First-principles data

non-crystalline HfO2 with 6.7 surface OH groups per square nanometer, reaction Hf(NEtMe)4 → Hf(NEtMe)3* + NEtMe* (Hf(NEtMe)4 = tetrakis(ethylmethylamido)hafnium), A = 1.19 nm², P = 10 Pa by transition-state theory on r2SCAN+rVV10 (remark: this method missed its lab check on sticking probabilities; crowded by its periodic images; includes a rearrangement of the surface; one patch of a glass that a learned potential made; the product can fall back, so it assumes a further step that takes 1 s; with estimated vibrations) => lg(r_net / s⁻¹) per site, competing pathways excluded, T = 150 °C -14.3, lg(r_net / s⁻¹) per site, competing pathways excluded, T = 250 °C -11.8, lg(r_net / s⁻¹) per site, competing pathways excluded, T = 350 °C -12.4, lg(r_net / s⁻¹) per site, competing pathways excluded, T = 450 °C -13.5
amorphous Al2O3 with 7.2 OH per nm², reaction [C2H5O]* + Mo(NtBu)2(NMe2)2 → NMe2* + [C2H5O]Mo(NtBu)2(NMe2) (Mo(NtBu)2(NMe2)2 = bis(tert-butylimido)bis(dimethylamido)molybdenum) at a full inhibitor layer of ethanol (bound by EtOH + OH* → C2H5O* + H2O; 5.4 per nm²), less one molecule per cell,, 1.11 nm² cell, gas at 10 Pa by transition-state theory on ωB97M-V//r2SCAN+rVV10 (remark: not checked against measurements; crowded by its periodic images; from a constrained structure, not a true saddle; in the adsorbed product the ligand only bridges to the surface; one patch of a glass that a learned potential made; the constraint may raise the top; the slab has a lower form; with estimated vibrations) => lg(r_net / s⁻¹) per site, competing pathways excluded, T = 150 °C -13.9, lg(r_net / s⁻¹) per site, competing pathways excluded, T = 250 °C -12.3, lg(r_net / s⁻¹) per site, competing pathways excluded, T = 350 °C -11.2
clean W(110), reaction CHO2* + H2O → HCOOH + OH* at a full inhibitor layer of HCOOH (bound by HCOOH → CHO2* + ½ H2; 7.4 per nm²), A = 1.48 nm² per cell by r2SCAN+rVV10 => Bader partial charge on the reacting H atom in the transition-state structure 0.65 e
dried amorphous SiO2, with strained, exposed Si and 1.4 free OH per nm², reaction O-H* + Hf(MeCp)2Me(OMe) → O-Hf(MeCp)2Me* + MeOH (Hf(MeCp)2Me(OMe) = methoxo(methyl)bis(methylcyclopentadienyl)hafnium), 1.45 nm² cell by rev-vdW-DF2//r2SCAN+rVV10 (remark: not checked against measurements; one patch of a glass that a learned potential made; the slab has a lower form) => reaction energy including product desorption, relative to the separated reactants -0.80 eV
bare TiN(100), reaction Ru(tmm)(CO)3 → Ru(tmm)(CO)2* + CO* (Ru(tmm)(CO)3 = tricarbonyl(trimethylenemethane)ruthenium) at a full inhibitor layer of 1-hexyne (bound by BuCCH → C6H9* + ½ H2; 5.6 per nm²), less one molecule per cell,, 1.78 nm² cell, gas at 10 Pa by transition-state theory on rev-vdW-DF2//r2SCAN+rVV10 (remark: not checked against measurements; from a constrained structure, not a true saddle; the top may be a constrained point on the way into the layer; with estimated vibrations) => Ea(from adsorbed state, 250 °C) in the Arrhenius rate law 0.83 eV, log10 of the forward rate constant from the adsorbed state (s⁻¹) at 250 °C 4.0, common logarithm of the rate coefficient for the reverse process (per second) at 250 °C 10.0, log10 of the one-way (forward) rate per site in s⁻¹ at 250 °C, with no reverse reaction -5.9
bare Cu(111), reaction [C6H6N]* + Ru(EtCp)2 → EtCp* + [C6H6N]Ru(EtCp) (Ru(EtCp)2 = bis(ethylcyclopentadienyl)ruthenium) at a full inhibitor layer of aniline (bound by aniline → C6H6N* + ½ H2; 5.4 per nm²), less one molecule per cell,, 1.48 nm² cell by optB88-vdW//r2SCAN+rVV10 (remark: not checked against measurements; a surface atom is drawn up, over an unknown barrier) => reaction energy including product desorption, relative to the separated reactants 3.59 eV
distorted cubic TaN(100), bare, HfCl4 adsorbed on a full inhibitor layer of ethanol (bound by EtOH → C2H5O* + ½ H2; 7.8 per nm²), A = 1.54 nm² per cell by r2SCAN+rVV10 (remark: not checked against measurements; its electronic state is in doubt; the ideal slab's distortion is peculiar to this cell) => molecular adsorption energy (negative if bound) -0.37 eV
clean Ru(0001), H2O adsorbed on a full inhibitor layer of diethyl sulfide (bound by Et2S → C2H5S* + C2H5*; 2.5 per nm²), A = 1.57 nm² per cell by RPBE//r2SCAN+rVV10 (remark: r2SCAN+rVV10 missed its lab check on layers' densities and losses; the reference surface relaxed to a lower form) => molecular adsorption energy (negative if bound) 0.38 eV
Ru(0001) surface covered by disordered RuO2 with 3.8 OH/nm² (Ru native-oxide model), reaction [C4H9S]* + HfCl4 → Cl* + [C4H9S]HfCl3 at a full inhibitor layer of butanethiol (bound by BuSH + OH* → C4H9S* + H2O; 3.8 per nm²), less one molecule per cell,, A = 1.57 nm², P = 10 Pa by transition-state theory on rev-vdW-DF2//r2SCAN+rVV10 (remark: not checked against measurements; from a constrained structure, not a true saddle; its electronic state is in doubt; one patch of a glass that a learned potential made; the reference layer relaxed to a lower form; the separated products may be too high; with estimated vibrations) => lg(r_net / s⁻¹) per site, competing pathways excluded, T = 150 °C -12.1, lg(r_net / s⁻¹) per site, competing pathways excluded, T = 250 °C -7.5, lg(r_net / s⁻¹) per site, competing pathways excluded, T = 350 °C -5.3
a-Si2N2O (NH2: 1.7 nm⁻², OH: 3.4 nm⁻², NH: 3.4 nm⁻²), reaction Ru(PhEt)(Et-chd) → Ru(PhEt)* + Et-chd (Ru(PhEt)(Et-chd) = (1-ethyl-1,4-cyclohexadiene)(ethylbenzene)ruthenium), A = 1.18 nm² per cell by rev-vdW-DF2//r2SCAN+rVV10 (remark: r2SCAN+rVV10 missed its lab check on barriers; a lower path may exist; from a constrained structure, not a true saddle; its edge-sharing tetrahedra may be unusually reactive; one patch of a glass that a learned potential made; the slab has a lower form) => barrier height measured from the adsorbed state 2.66 eV, apparent activation energy relative to the separated reactants 1.82 eV
β-Si3N4(0001) surface terminated with 6.0 Si-H and 6.0 NH groups per nm², reaction Si-H* + Ru(dmbd)(CO)3 → Si-Ru(CO)3(dmbd·H)* (Ru(dmbd)(CO)3 = tricarbonyl(2,3-dimethylbutadiene)ruthenium), A = 1.50 nm², P = 10 Pa by transition-state theory on optB88-vdW//r2SCAN+rVV10 (remark: r2SCAN+rVV10 missed its lab check on sticking probabilities; with estimated vibrations) => log10 of the forward rate constant from the adsorbed state (s⁻¹) at 250 °C -5.8